Calculated properties

According to EAM (force field), L10 NiFe [P4/mmm, no. 123] (-4.5% biaxial strain in the (001) plane, other dimensions held) has a strain energy Es of 108.6 meV atom⁻¹ and an average in-plane stress (tensile positive) of -42.59 GPa.
According to PBE, a sheet of WMoO6 (-1.2% uniaxial strain along a shortest lattice vector) has a strain energy Es of 1.429 meV atom⁻¹ and a 2D uniaxial stress σ (positive in tension) of -1.864 N/m.
According to MACE-MPA-0 (machine-learned potential), NbTiO4 [P4/mmm] (-0.8% uniaxial strain along [001]) has a strain energy Es of 0.941 meV atom⁻¹ and a longitudinal stress in uniaxial tension (+) or compression (−) of -3.682 GPa.
At the PET-OMat-S (machine-learned potential) level, the Ti-Sn compound Ti2Sn [P6_3/mmc, no. 194] (+1% biaxial strain in the (0001) plane) shows a strain energy Es of 3.258 meV atom⁻¹ and an average in-plane stress (tensile positive) of 2.746 GPa.
At the r²SCAN+D3(BJ) level, Mo4S7Se [Cm] (+0.5% uniaxial strain along [010]) shows a strain energy Es of 0.258 meV atom⁻¹ and a longitudinal stress in uniaxial tension (+) or compression (−) of 1.037 GPa.
At the CHGNet 0.3.0 (machine-learned potential) level, BaSrHfTiO6 [P4/nmm, no. 129] (-1.5% biaxial strain in the (001) plane) shows a strain energy Es of 6.310 meV atom⁻¹ and an average in-plane stress (tensile positive) of -5.049 GPa.
At the PET-MAD-S 1.6 (machine-learned potential) level, the tungsten molybdenum carbide WMo3C4 [Imm2, no. 44] (+3% shear strain between [001] and [010]) shows a strain energy Es of 4.155 meV atom⁻¹ and a tangential stress of 4.592 GPa.
According to GFN1-xTB (tight binding), In6P3As2Sb [P-4m2, no. 115] (+1.5% shear strain between [100] and [001]) has a strain energy Es of -1.805 meV atom⁻¹ and a tangential stress of -0.045 GPa.
According to PET-MAD-S 1.6 (machine-learned potential), RbPb2PBr2 [P-6m2] (+2% biaxial strain in the (0001) plane) has a strain energy Es of 3.821 meV atom⁻¹ and an average in-plane stress (tensile positive) of 0.922 GPa.
At the r²SCAN+rVV10 level, WMoS2Te2 [P-6m2, no. 187] (-1.6% biaxial strain in the (0001) plane) shows a strain energy Es of 7.354 meV atom⁻¹ and an average in-plane stress (tensile positive) of -3.639 GPa.
At the PET-OMAD-S (machine-learned potential) level, the magnesium cadmium zinc oxide MgCdZn2O4 [P3m1, no. 156] (-1% biaxial strain in the (0001) plane) shows a strain energy Es of 1.383 meV atom⁻¹ and an average in-plane stress (tensile positive) of -1.758 GPa.
At the GFN1-xTB (tight binding) level, body-centered cubic W (-1.5% biaxial strain in the (110) plane) shows a strain energy Es of 14.18 meV atom⁻¹ and an average in-plane stress (tensile positive) of -9.325 GPa.
At the PBE level, SnSi3CGe3 [Cm, no. 8] (+2.4% uniaxial strain along [001], other dimensions held) shows a strain energy Es of 5.848 meV atom⁻¹ and a longitudinal stress in uniaxial tension (+) or compression (−) of 3.770 GPa.
According to SevenNet-0 (machine-learned potential), the cadmium manganese telluride CdMn3Te4 [P-3m1, no. 164] (+1% uniaxial strain along [11-20]) (remark: not the ground state) has a strain energy Es of 0.270 meV atom⁻¹ and a longitudinal stress in uniaxial tension (+) or compression (−) of 0.358 GPa.
At the PBE level, InP3O9 [Cc, no. 9] (-1% biaxial strain in the (001) plane) shows a strain energy Es of 1.265 meV atom⁻¹ and an average in-plane stress (tensile positive) of -1.152 GPa.
At the CHGNet 0.3.0 (machine-learned potential) level, fcc Cu (+2.4% uniaxial strain along [111], other dimensions held) shows a strain energy Es of 5.104 meV atom⁻¹ and a longitudinal stress in uniaxial tension (+) or compression (−) of 5.440 GPa.
At the MACE-MPA-0 (machine-learned potential) level, GaAlAsBi [I2_12_12_1, no. 24] (+1% biaxial strain in the (001) plane) shows a strain energy Es of 1.111 meV atom⁻¹ and an average in-plane stress (tensile positive) of 0.624 GPa.
According to MACE-MPA-0 (machine-learned potential), BaSi2 [P6/mmm] (-1% uniaxial strain along [1-100]) has a strain energy Es of 0.299 meV atom⁻¹ and a longitudinal stress in uniaxial tension (+) or compression (−) of -0.368 GPa.
At the PET-OMat-S (machine-learned potential) level, CuPt-ordered InGaSb2 (+2.4% biaxial strain in the (0001) plane, other dimensions held) shows a strain energy Es of 10.66 meV atom⁻¹ and an average in-plane stress (tensile positive) of 2.020 GPa.
According to PET-OMat-S (machine-learned potential), the tungsten nitride WN [P6_3mc, no. 186] (+2.4% biaxial strain in the (10-10) plane) has a strain energy Es of 23.17 meV atom⁻¹ and an average in-plane stress (tensile positive) of 12.94 GPa.
According to SevenNet-l3i5 (machine-learned potential), SnSi2Ge3 [Imm2, no. 44] (-3% uniaxial strain along [010]) has a strain energy Es of 5.597 meV atom⁻¹ and a longitudinal stress in uniaxial tension (+) or compression (−) of -2.490 GPa.
According to MACE-MPA-0 (machine-learned potential), the niobium aluminum carbide Nb3AlC2 [P6_3/mmc, no. 194] (-1.5% uniaxial strain along [0001]) has a strain energy Es of 2.663 meV atom⁻¹ and a longitudinal stress in uniaxial tension (+) or compression (−) of -4.108 GPa.
According to PET-OMat-S+D3(BJ) (machine-learned potential), a sheet of GaTe (+1.6% biaxial strain in its plane) has a strain energy Es of 4.168 meV atom⁻¹ and an average in-plane stress σ2D (+ tensile, − compressive) of 1.110 N/m.
According to PET-OMat-S (machine-learned potential), the mercury zinc sulfide HgZnS2 [P3m1, no. 156] (-3% biaxial strain in the (0001) plane) has a strain energy Es of 13.07 meV atom⁻¹ and an average in-plane stress (tensile positive) of -3.074 GPa.